Relaxed structures from a DFT study of these cases:
- C on O's site with added H near the interface of amorphous Al2O3 on amorphous In3GaZn2O8
- C on O's site near the interface of amorphous Al2O3 on amorphous In3GaZn2O8

They can include metastable forms and reference structures, such as a clean host or a free molecule. Learned potentials proposed many of the starting structures, and made any amorphous part.

A periodic cell (Al52CGa10In30O157Zn20, charge +1, net moment 1 μB), relaxed in r2SCAN:
270
Lattice="11 0 0 0 11 0 0 0 26.1985" pbc="T T T"
O 0.337 10.056 0.216
In 8.299 3.512 0.342
O 7.544 9.471 0.276
In 2.559 3.763 0.639
O 5.575 7.132 0.723
Zn 6.929 0.238 0.823
Zn 3.603 0.334 0.755
Ga 5.742 5.235 1.069
O 9.217 5.187 1.051
In 3.483 7.443 1.127
In 9.405 9.121 1.091
O 5.965 3.186 1.165
O 1.319 7.731 1.215
O 3.854 5.216 1.44
In 0.081 6.032 1.407
Zn 0.066 2.445 1.589
O 9.203 2.247 1.702
O 3.272 9.681 1.743
O 3.286 2.043 1.898
Zn 1.339 9.715 1.961
O 1.031 4.007 2.275
O 5.838 0.108 2.445
O 9.415 7.516 2.432
O 0.863 0.809 2.546
O 8.845 10.545 2.574
Zn 8.435 5.75 2.722
In 5.31 2.122 2.79
O 6.508 5.598 2.808
O 3.963 7.28 3.201
Ga 2.33 1.565 3.447
Zn 4.121 5.202 3.42
Ga 10.325 0.142 3.476
Zn 8.87 2.771 3.5
O 0.224 9.474 3.634
In 4.298 9.495 3.554
O 0.556 6.543 3.651
O 7.161 2.002 3.914
O 9.431 4.534 4.037
Ga 10.182 7.768 4.12
In 7.272 10.73 4.13
O 4.676 3.527 4.215
O 3.553 0.414 4.266
In 0.626 4.47 4.323
Zn 2.31 7.155 4.278
O 6.144 8.968 4.263
O 10.04 1.538 4.594
In 6.378 6.92 4.554
O 2.642 5.323 4.824
O 1.759 2.604 4.863
O 8.52 7.16 5.024
O 2.943 8.761 5.214
Zn 1.171 9.525 5.355
In 6.325 2.932 5.587
O 8.821 10.207 5.59
O 6.826 5.036 5.681
O 10.827 8.149 5.915
Zn 4.325 0.556 6.016
O 6.362 0.56 5.969
In 3.153 3.879 6.122
In 8.939 5.058 6.058
O 0.089 4.864 6.348
O 5.176 7.002 6.308
In 9.128 1.099 6.443
Zn 1.169 1.599 6.468
O 4.545 2.413 6.617
O 8.13 3.008 6.744
In 8.847 8.445 6.809
O 1.242 10.686 6.846
Zn 0.377 6.609 7.054
In 3.872 8.33 7.1
Zn 5.845 5.509 7.303
O 10.623 1.941 7.505
O 4.328 10.381 7.616
O 2.114 2.858 7.691
O 9.338 6.493 7.669
O 1.763 7.825 7.859
O 7.161 8.84 7.969
In 6.449 10.84 7.963
O 4.149 4.753 8.054
Ga 0.907 9.532 8.2
O 8.339 0.658 8.395
In 3.979 2.605 8.661
In 7.737 2.826 8.828
O 10.159 9.284 8.846
O 5.903 1.739 8.946
O 6.818 4.855 8.905
In 0.343 3.105 8.992
O 4.374 8.142 9.225
Zn 8.612 5.658 9.257
O 9.422 3.899 9.697
Zn 2.234 7.595 9.777
In 6.55 8.182 9.832
O 1.834 9.738 9.81
In 3.979 10.212 9.813
O 3.237 1.174 10.017
In 4.772 5.305 9.989
In 9.253 0.126 10.165
O 1.774 3.882 10.286
O 6.161 10.236 10.317
O 10.808 1.448 10.376
O 8.481 7.278 10.403
Ga 10.121 8.14 10.361
Zn 1.438 0.518 10.555
O 0.482 6.979 10.582
O 4.6 3.356 10.723
O 7.876 1.715 10.915
Zn 5.892 1.808 10.935
O 3.155 6.408 10.991
O 5.957 6.565 11.081
Ga 2.917 2.934 11.456
O 9.884 9.588 11.581
In 9.211 3.016 11.781
In 1.369 5.41 11.763
O 3.89 9.727 11.951
Zn 7.797 6.555 12.151
In 4.41 7.673 12.19
O 2.034 1.452 12.251
Zn 6 10.346 12.418
O 10.988 3.739 12.453
O 8.051 4.665 12.558
O 5.191 1.226 12.721
O 6.328 8.461 12.65
O 2.775 4.161 12.825
O 9.936 1.416 13.267
In 3.364 0.11 13.408
Ga 9.903 9.087 13.368
Ga 0.701 1.883 13.501
O 8.752 7.649 13.537
O 0.465 5.961 13.662
O 3.658 6.942 13.894
Zn 4.01 4.981 13.974
O 5.682 4.023 14.055
Al 10.85 4.391 14.084
Ga 5.837 2.198 14.176
Al 7.544 4.299 14.215
O 0.64 8.696 14.175
O 7.645 2.49 14.437
O 6.41 10.491 14.496
In 7.053 8.454 14.591
C 1.673 0.6 14.819
O 0.864 3.196 14.829
Al 0.571 7.082 14.941
O 9.396 10 14.903
O 9.368 4.556 14.991
In 9.114 1.149 15.186
O 7.227 5.703 15.368
Al 1.371 9.727 15.435
Al 3.618 7.348 15.643
O 3.005 9.11 15.73
O 5.196 1.586 15.852
O 5.523 7.6 15.881
O 1.967 1.04 16.009
O 4.042 5.59 16.024
Al 8.886 5.942 16.02
O 1.88 6.664 15.985
O 10.1 7.233 15.954
Al 6.193 0.1 16.127
Al 5.748 5.768 16.443
Al 9.601 8.941 16.374
O 2.914 3.38 16.499
Al 1.177 2.656 16.568
O 7.91 8.478 16.603
O 7.818 0.428 16.742
O 10.366 2.057 16.679
Al 2.387 5.089 16.738
O 0.245 9.613 16.825
Al 4.498 2.809 17.018
O 5.415 9.903 17.142
O 0.593 4.321 17.167
O 5.755 4.073 17.253
Al 3.735 9.474 17.33
Al 9.784 3.553 17.479
Al 6.316 8.269 17.466
O 8.852 5.11 17.568
O 3.868 7.798 17.8
O 8.076 2.844 17.911
O 6.556 6.387 17.962
O 2.566 10.445 18.123
Al 7.25 4.39 18.178
Al 7.917 1.178 18.341
O 4.172 1.926 18.501
O 1.406 2.315 18.522
O 2.508 5.389 18.469
Al 0.854 9.666 18.569
Al 2.587 1.025 18.983
Al 2.785 7.062 18.973
O 6.446 0.592 19.114
Al 1.058 4.425 19.071
O 1.334 8.045 19.071
O 10.282 3.46 19.24
O 6.75 8.601 19.155
O 10.134 9.122 19.179
O 9.31 0.808 19.383
Al 10.888 1.768 19.522
O 10.992 5.78 19.48
O 0.814 0.143 19.62
Al 7.17 6.895 19.652
O 7.506 4.752 19.896
Al 10.66 7.483 19.872
Al 5.097 1.545 20.023
Al 9.386 5.089 19.99
O 8.886 6.872 19.987
Al 6.312 10.065 20.171
Al 9.4 10.262 20.292
O 4.665 9.341 20.471
O 3.394 0.88 20.567
O 3.42 6.828 20.582
O 1.858 4.233 20.808
O 5.918 6.442 20.833
O 5.888 2.923 20.927
O 7.872 9.977 21.062
O 0.484 1.882 21.229
Al 6.117 4.718 21.323
O 5.712 0.458 21.42
Al 4.84 7.794 21.44
Al 0.902 0.152 21.533
Al 2.903 5.489 21.581
O 0.112 7.485 21.596
O 2.038 9.796 21.588
Al 3.759 10.399 21.574
O 9.771 4.662 21.652
O 10.328 10.403 21.768
Al 1.373 3.086 22.078
O 4.336 4.625 22.197
Al 6.473 1.83 22.282
Al 1.675 8.131 22.415
Al 0.043 5.783 22.511
O 6.139 8.485 22.479
O 8.147 2.255 22.747
O 1.813 6.255 22.735
O 3.54 8.222 22.689
Al 7.505 9.451 22.718
O 7.148 4.866 22.847
O 2.767 2.447 23.02
Al 8.784 4.08 23.021
O 0.602 4.035 23.291
O 4.003 10.912 23.319
O 1.02 0.44 23.422
Al 4.121 3.472 23.538
O 8.964 8.841 23.521
Al 10.396 9.923 23.457
O 5.576 2.455 23.69
O 7.065 10.971 23.688
O 9.808 5.916 23.782
Al 2.665 0.882 23.883
O 0.721 8.786 23.89
Al 8.38 1.255 24.242
O 4.913 6.337 24.239
Al 6.509 5.758 24.273
Al 4.112 7.852 24.286
Al 5.403 10.72 24.402
Al 9.198 7.349 24.492
O 9.817 0.267 24.571
O 9.335 3.456 24.636
Al 0.065 3.85 24.939
O 7.511 7.083 24.936
O 5.256 9.073 25.014
Al 0.515 0.594 25.342
O 3.984 3.392 25.316
O 2.755 7.968 25.394
O 2.332 0.593 25.548
Al 5.673 2.599 25.6
O 6.582 4.564 25.589
O 7.446 1.759 25.671
Al 0.991 8.383 25.657
O 5.171 0.771 25.827
O 0.452 2.323 25.836
O 10.243 7.736 25.857
Al 6.506 8.19 25.91
O 1.001 4.953 25.958

A periodic cell (Al52CGa10In30O157Zn20, charge -1, net moment 1 μB), relaxed in r2SCAN:
270
Lattice="11 0 0 0 11 0 0 0 26.1985" pbc="T T T"
O 0.366 10.142 0.201
In 8.328 3.507 0.274
O 7.532 9.454 0.269
In 2.537 3.762 0.598
Zn 3.557 0.383 0.744
O 5.606 7.115 0.697
Zn 6.859 0.206 0.8
Ga 5.744 5.217 1.047
O 9.275 5.185 0.995
O 5.948 3.17 1.144
In 3.506 7.454 1.091
In 9.4 9.165 1.113
O 1.342 7.788 1.209
O 3.857 5.209 1.421
In 0.116 6.075 1.418
Zn 0.047 2.492 1.553
O 9.179 2.281 1.697
O 3.282 9.716 1.72
O 3.282 2.068 1.914
Zn 1.343 9.763 1.954
O 1.042 4.017 2.284
O 9.414 7.53 2.443
O 5.842 0.129 2.458
O 0.855 0.855 2.555
O 8.857 10.57 2.595
Zn 8.474 5.73 2.667
In 5.317 2.144 2.805
O 6.549 5.581 2.77
O 3.962 7.282 3.161
Zn 4.098 5.193 3.403
Ga 10.341 0.163 3.5
Ga 2.325 1.592 3.472
Zn 8.852 2.791 3.499
In 4.303 9.504 3.538
O 0.557 6.551 3.641
O 0.242 9.497 3.645
O 7.159 2.011 3.943
O 9.444 4.55 4.029
Ga 10.181 7.777 4.136
O 4.686 3.545 4.234
O 6.165 8.956 4.203
In 7.277 10.736 4.153
O 3.543 0.415 4.264
In 0.636 4.467 4.334
Zn 2.316 7.16 4.253
In 6.421 6.905 4.507
O 10.04 1.572 4.603
O 2.642 5.327 4.825
O 1.765 2.601 4.92
O 8.529 7.176 5.053
O 2.956 8.75 5.189
Zn 1.19 9.52 5.381
In 6.332 2.902 5.645
O 8.843 10.215 5.598
O 6.852 5.01 5.662
O 10.838 8.149 5.92
Zn 4.311 0.52 6.028
O 6.349 0.534 5.979
In 8.946 5.074 6.065
In 3.186 3.913 6.159
O 5.21 6.983 6.231
O 0.089 4.872 6.352
In 9.178 1.123 6.459
Zn 1.222 1.608 6.583
O 4.522 2.382 6.629
O 8.175 3.023 6.771
In 8.864 8.465 6.861
O 1.269 10.674 6.879
Zn 0.377 6.618 7.091
In 3.908 8.272 7.075
Zn 5.906 5.551 7.295
O 4.337 10.296 7.564
O 10.661 1.856 7.661
O 2.126 2.941 7.748
O 9.362 6.502 7.687
O 1.804 7.822 7.847
O 4.208 4.769 8.014
In 6.433 10.785 7.99
O 7.232 8.784 8.118
Ga 0.955 9.516 8.248
O 8.326 0.623 8.318
In 4.018 2.584 8.705
O 5.975 1.787 8.929
In 7.782 2.875 8.873
O 6.87 4.908 8.897
O 10.187 9.285 8.86
In 0.389 3.189 9.049
O 4.407 8.015 9.186
Zn 8.653 5.733 9.311
O 9.473 3.97 9.731
Zn 2.359 7.5 9.749
O 3.27 1.024 9.831
In 3.943 10.07 9.808
O 1.776 9.713 9.904
In 9.418 0.213 9.984
In 4.826 5.292 9.974
In 6.682 8.274 10.093
O 6.05 10.306 10.175
O 1.687 3.997 10.433
O 0.537 6.989 10.439
O 10.906 1.541 10.489
Ga 10.2 8.197 10.461
Zn 1.573 0.611 10.607
O 8.591 7.258 10.606
O 4.517 3.353 10.682
O 8.056 1.735 10.824
Zn 6.047 1.459 10.873
O 3.247 6.388 11.067
O 6.112 6.444 11.133
O 9.828 9.738 11.527
Ga 2.905 3.099 11.575
In 9.354 3.043 11.814
In 1.325 5.613 11.921
O 3.807 9.371 11.893
O 2.171 1.528 12.273
Zn 7.927 6.291 12.286
In 4.672 7.381 12.31
O 6.448 8.604 12.528
O 5.292 1.122 12.58
O 7.905 4.387 12.616
O 10.826 4.235 12.665
Zn 5.465 10.257 12.748
O 2.767 4.348 12.882
In 2.253 8.956 13.216
Ga 10.28 10.332 13.206
O 10.019 1.272 13.281
O 0.856 7.374 13.268
Ga 0.959 1.397 13.596
O 8.391 6.925 14.046
O 3.623 7.607 14.009
O 5.473 3.676 14.07
C 1.088 10.483 14.096
Ga 5.785 1.849 14.16
Al 7.242 4.044 14.216
O 7.596 2.294 14.435
Al 0.036 4.106 14.391
Zn 3.709 4.337 14.468
In 7.213 8.542 14.54
O 6.312 10.453 14.628
O 9.362 9.953 14.774
O 0.856 2.639 14.866
O 1.237 5.239 14.884
Al 0.757 6.906 14.979
O 9.515 4.321 15.229
In 9.114 1.225 15.353
O 7.092 5.276 15.491
Al 8.816 5.969 15.684
O 10.23 7.213 15.801
Al 3.686 7.577 15.814
O 5.196 1.529 15.939
O 3.972 5.724 15.869
O 5.656 7.615 15.893
O 3.23 9.451 15.944
Al 1.731 10.411 16.04
O 1.956 7.138 16.218
Al 9.77 8.884 16.227
Al 6.176 0.069 16.265
O 2.936 3.459 16.313
Al 2.186 5.224 16.545
Al 5.658 5.784 16.454
O 8.078 8.497 16.592
Al 1.222 2.54 16.688
O 7.821 0.414 16.809
O 2.003 0.953 16.793
O 10.35 2.022 16.847
O 0.277 9.676 16.872
Al 4.466 2.828 17
O 0.577 4.26 17.143
Al 9.754 3.718 17.291
O 5.595 4.152 17.366
O 5.563 9.855 17.352
O 8.843 5.28 17.46
Al 6.524 8.244 17.461
Al 3.896 9.455 17.611
O 8.008 2.93 17.738
O 3.946 7.732 17.81
Al 7.256 4.514 18.043
O 6.568 6.406 17.958
Al 7.893 1.302 18.343
O 2.47 5.372 18.325
O 4.111 1.921 18.447
O 2.612 10.204 18.435
O 1.4 2.512 18.687
Al 0.827 9.606 18.66
Al 2.484 1.013 18.766
Al 2.748 7.007 18.892
Al 1.094 4.387 19.029
O 6.428 0.67 19.133
O 1.29 7.964 19.107
O 10.128 3.503 19.179
O 6.855 8.578 19.192
O 10.143 9.112 19.284
O 9.234 0.877 19.423
O 0.74 0.222 19.519
Al 10.808 1.858 19.476
O 0.032 5.725 19.564
Al 7.203 6.849 19.659
O 7.485 4.75 19.836
Al 10.652 7.44 19.908
Al 4.993 1.564 19.971
Al 9.393 5.039 19.979
O 8.907 6.826 20.03
Al 6.323 10.078 20.115
Al 9.373 10.313 20.287
O 4.671 9.346 20.397
O 3.296 0.904 20.482
O 3.436 6.806 20.502
O 1.908 4.243 20.791
O 5.919 6.431 20.82
O 5.839 2.91 20.903
O 7.845 10.055 21.081
O 0.417 1.925 21.216
Al 6.098 4.704 21.256
Al 0.9 0.2 21.431
O 5.588 0.443 21.399
Al 4.834 7.797 21.368
Al 2.924 5.502 21.544
O 2.019 9.819 21.547
Al 3.751 10.453 21.484
O 0.091 7.483 21.638
O 9.708 4.687 21.714
O 10.333 10.449 21.743
Al 1.394 3.091 22.027
Al 6.386 1.799 22.23
O 4.345 4.633 22.19
Al 1.674 8.144 22.391
O 6.139 8.459 22.437
Al 0.09 5.778 22.506
O 3.548 8.214 22.636
O 8.086 2.146 22.702
O 1.859 6.281 22.7
Al 7.511 9.409 22.693
O 7.124 4.804 22.803
Al 8.681 3.885 22.903
O 2.778 2.427 22.973
O 0.664 4.058 23.249
O 3.951 10.88 23.304
O 0.984 0.449 23.414
Al 10.443 9.973 23.427
Al 4.11 3.467 23.51
O 9.002 8.848 23.493
O 5.555 2.427 23.672
O 7.018 10.903 23.684
Al 2.632 0.883 23.849
O 0.745 8.816 23.885
O 10.147 5.976 23.987
Al 8.294 1.144 24.212
Al 6.538 5.731 24.233
O 4.951 6.34 24.241
Al 4.114 7.835 24.235
Al 5.353 10.687 24.378
O 9.283 3.557 24.543
Al 9.288 7.373 24.495
O 9.787 0.28 24.559
Al 10.984 4.12 24.858
O 7.573 7.057 24.876
O 5.263 9.041 24.985
Al 0.474 0.713 25.318
O 3.987 3.405 25.291
O 2.77 7.988 25.369
O 2.303 0.747 25.538
O 7.43 1.747 25.639
Al 5.66 2.589 25.581
O 6.593 4.551 25.569
Al 1.005 8.448 25.652
O 5.15 0.75 25.809
O 0.357 2.461 25.788
O 10.245 7.837 25.898
Al 6.532 8.154 25.856
O 1.047 5.035 25.967

A periodic cell (Al52CGa10In30O157Zn20, charge +2, net moment 2 μB), relaxed in r2SCAN:
270
Lattice="11 0 0 0 11 0 0 0 26.1985" pbc="T T T"
O 0.332 10.057 0.219
In 8.296 3.512 0.346
O 7.541 9.474 0.277
In 2.559 3.767 0.634
O 5.573 7.137 0.718
Zn 6.914 0.238 0.811
Zn 3.599 0.335 0.752
O 9.216 5.187 1.05
Ga 5.743 5.242 1.064
In 3.484 7.446 1.125
In 9.402 9.122 1.087
O 5.969 3.194 1.164
O 1.32 7.731 1.216
O 3.854 5.22 1.438
In 0.08 6.035 1.401
Zn 0.07 2.459 1.585
O 9.208 2.248 1.705
O 3.271 9.682 1.742
O 3.288 2.047 1.899
Zn 1.339 9.713 1.958
O 1.034 4.018 2.28
O 5.833 0.112 2.447
O 9.419 7.519 2.434
O 0.864 0.817 2.539
O 8.847 10.542 2.581
Zn 8.434 5.758 2.715
In 5.313 2.128 2.782
O 6.508 5.602 2.81
O 3.973 7.281 3.204
Ga 2.328 1.567 3.443
Zn 4.119 5.201 3.412
Ga 10.331 0.155 3.462
Zn 8.877 2.776 3.499
In 4.303 9.501 3.548
O 0.226 9.482 3.638
O 0.557 6.551 3.667
O 7.167 2.006 3.907
O 9.433 4.541 4.038
Ga 10.186 7.779 4.12
In 7.274 10.734 4.12
O 4.671 3.525 4.217
O 3.528 0.403 4.273
In 0.625 4.478 4.325
Zn 2.316 7.159 4.272
O 6.146 8.974 4.268
In 6.371 6.927 4.546
O 10.048 1.538 4.6
O 2.643 5.328 4.83
O 1.756 2.603 4.867
O 8.519 7.164 5.028
O 2.956 8.754 5.222
Zn 1.186 9.529 5.342
In 6.329 2.93 5.576
O 8.797 10.213 5.613
O 6.82 5.033 5.68
O 10.829 8.164 5.928
Zn 4.309 0.555 6.011
O 6.343 0.568 5.952
In 8.933 5.074 6.047
In 3.157 3.865 6.1
O 5.217 7.035 6.339
In 9.139 1.103 6.442
O 0.083 4.849 6.367
Zn 1.177 1.589 6.467
O 4.547 2.412 6.617
O 8.144 3.009 6.741
In 8.838 8.445 6.805
O 1.296 10.678 6.843
Zn 0.379 6.61 7.039
In 3.876 8.338 7.106
Zn 5.842 5.507 7.296
O 10.648 1.852 7.561
O 4.332 10.392 7.636
O 2.115 2.865 7.696
O 9.336 6.502 7.67
O 1.772 7.819 7.869
In 6.451 10.849 7.93
O 7.183 8.87 8.012
O 4.155 4.755 8.066
Ga 0.919 9.528 8.186
O 8.329 0.674 8.403
In 3.988 2.615 8.649
In 7.727 2.826 8.813
O 5.897 1.731 8.941
O 6.823 4.848 8.908
O 10.18 9.303 8.866
In 0.339 3.125 8.969
Zn 8.606 5.67 9.249
O 4.374 8.159 9.257
O 9.415 3.9 9.697
Zn 2.256 7.582 9.774
O 1.847 9.761 9.802
In 3.978 10.226 9.822
In 6.557 8.209 9.858
In 4.814 5.304 9.986
In 9.283 0.127 10.145
O 3.24 1.21 10.06
O 1.749 3.87 10.313
O 10.807 1.484 10.428
O 8.495 7.285 10.407
Ga 10.139 8.144 10.369
O 6.125 10.261 10.379
Zn 1.424 0.527 10.517
O 0.506 6.988 10.609
O 4.634 3.358 10.731
O 7.867 1.689 10.934
Zn 5.891 1.774 10.925
O 3.178 6.388 10.993
O 5.978 6.572 11.089
Ga 2.949 2.922 11.423
O 9.889 9.594 11.585
In 9.171 3.029 11.749
In 1.4 5.413 11.771
O 3.842 9.72 11.997
Zn 7.811 6.562 12.149
In 4.415 7.663 12.194
O 2.043 1.431 12.274
Zn 6.03 10.348 12.442
O 10.959 3.687 12.486
O 8.073 4.674 12.571
O 6.316 8.46 12.667
O 5.154 1.232 12.752
O 2.763 4.111 12.832
O 9.977 1.315 13.293
Ga 0.654 2.015 13.337
In 3.369 0.155 13.355
Ga 9.896 9.103 13.37
O 8.752 7.657 13.536
O 0.466 5.919 13.659
O 3.655 6.917 13.888
Zn 4.005 4.959 13.97
O 5.69 4.02 14.054
Al 10.835 4.375 14.122
Ga 5.849 2.201 14.192
Al 7.548 4.298 14.221
O 0.64 8.666 14.163
O 7.663 2.48 14.415
O 6.409 10.493 14.497
In 7.054 8.442 14.6
O 0.852 3.132 14.811
C 1.735 0.509 14.88
Al 0.555 7.053 14.928
O 9.408 9.986 14.928
O 9.361 4.543 15.022
In 9.125 1.137 15.202
O 7.225 5.701 15.368
Al 1.371 9.626 15.457
Al 3.631 7.341 15.639
O 3.05 9.131 15.679
O 5.177 1.576 15.847
O 5.525 7.591 15.881
O 1.93 1.04 15.997
O 4.04 5.581 16.02
Al 8.873 5.942 16.042
O 1.881 6.682 15.97
O 10.099 7.216 15.952
Al 6.195 0.098 16.134
Al 5.745 5.76 16.446
Al 9.603 8.92 16.393
O 2.905 3.378 16.482
Al 1.165 2.683 16.581
O 7.913 8.454 16.607
O 7.816 0.431 16.743
O 10.37 2.059 16.686
Al 2.386 5.099 16.735
O 0.254 9.579 16.831
Al 4.49 2.812 17.023
O 0.587 4.342 17.135
O 5.424 9.891 17.137
O 5.754 4.065 17.248
Al 3.744 9.475 17.322
Al 9.767 3.552 17.483
Al 6.323 8.257 17.474
O 8.84 5.111 17.583
O 3.834 7.792 17.764
O 8.07 2.841 17.91
O 6.543 6.381 17.966
O 2.561 10.454 18.083
Al 7.239 4.385 18.192
Al 7.91 1.175 18.35
O 4.163 1.922 18.496
O 1.404 2.315 18.497
O 2.499 5.391 18.462
Al 0.856 9.665 18.579
Al 2.578 1.02 18.985
Al 2.779 7.063 18.974
O 6.437 0.586 19.109
Al 1.05 4.438 19.078
O 1.334 8.049 19.08
O 10.292 3.466 19.23
O 6.743 8.593 19.16
O 10.132 9.127 19.171
O 9.315 0.811 19.375
Al 10.889 1.771 19.517
O 10.981 5.791 19.464
O 0.827 0.15 19.609
Al 7.163 6.889 19.667
O 7.502 4.754 19.902
Al 10.652 7.489 19.879
Al 5.09 1.54 20.026
Al 9.38 5.1 19.993
O 8.879 6.88 19.991
Al 6.301 10.057 20.181
Al 9.399 10.267 20.29
O 4.645 9.338 20.448
O 3.387 0.876 20.563
O 3.42 6.823 20.575
O 1.851 4.24 20.803
O 5.91 6.436 20.842
O 5.887 2.914 20.927
O 7.872 9.99 21.055
O 0.489 1.886 21.218
Al 6.106 4.71 21.334
O 5.7 0.447 21.415
Al 4.834 7.797 21.433
Al 0.904 0.157 21.537
O 9.774 4.665 21.648
Al 2.901 5.491 21.584
O 0.106 7.484 21.599
O 2.031 9.795 21.581
Al 3.755 10.392 21.574
O 10.33 10.407 21.762
Al 1.371 3.09 22.077
O 4.332 4.62 22.195
Al 6.475 1.812 22.286
Al 1.67 8.135 22.416
O 6.136 8.515 22.445
Al 0.042 5.782 22.518
O 8.149 2.263 22.734
O 1.812 6.259 22.736
O 3.538 8.23 22.681
Al 7.506 9.468 22.714
O 7.146 4.867 22.847
O 2.762 2.447 23.017
Al 8.782 4.082 23.016
O 0.599 4.037 23.29
O 3.998 10.915 23.316
O 1.017 0.444 23.417
Al 4.12 3.467 23.537
O 8.961 8.848 23.518
Al 10.393 9.931 23.455
O 5.574 2.452 23.688
O 7.062 10.995 23.674
O 9.8 5.909 23.785
Al 2.661 0.883 23.882
O 0.717 8.79 23.889
Al 8.395 1.287 24.243
O 4.916 6.349 24.222
Al 6.509 5.762 24.27
Al 4.109 7.86 24.282
Al 5.403 10.73 24.395
Al 9.197 7.352 24.488
O 9.817 0.274 24.57
O 9.331 3.435 24.63
Al 0.061 3.848 24.937
O 7.509 7.089 24.929
O 5.261 9.079 25
Al 0.512 0.595 25.346
O 3.984 3.393 25.314
O 2.754 7.974 25.392
O 2.328 0.591 25.547
Al 5.673 2.603 25.596
O 6.58 4.57 25.587
O 7.443 1.765 25.671
Al 0.989 8.386 25.655
O 5.169 0.774 25.828
O 0.454 2.325 25.836
O 10.242 7.735 25.855
Al 6.505 8.195 25.903
O 0.997 4.952 25.956
